Task: estimate the r²SCAN+rVV10 result for a vacuum-separated HfO2 (001) slab containing 6 cation planes and constructed from the non-centrosymmetric orthorhombic structure (space group Pca2_1) (polar axis c, at -3% biaxial strain, with 1 × (OH⁻ added on the positive face and H⁺ added on the negative face) per 25 Å² cell) (remark: not checked against measurements; sensitive to the arrangement of H; the k-mesh can miss a band edge).
Answer: electron affinity (from the bulk band edge, polarization's positive face) 1.87 eV and electron affinity (from the bulk band edge, polarization's negative face) 2.45 eV

Q: What does r²SCAN+rVV10 give for a vacuum-separated Hf0.5Zr0.5O2 (100) slab containing 6 cation planes and constructed from the non-centrosymmetric orthorhombic structure (space group Pca2_1) (polar axis c, Hf and Zr in alternate planes, with 2 NH3 taken up on each face per 26 Å² cell) (remark: not checked against measurements; sensitive to the arrangement of H; the k-mesh can miss a band edge)?
A: The electron affinity (from the bulk band edge, polarization's positive face) is -0.34 eV and the electron affinity (from the bulk band edge, polarization's negative face) is 0.38 eV.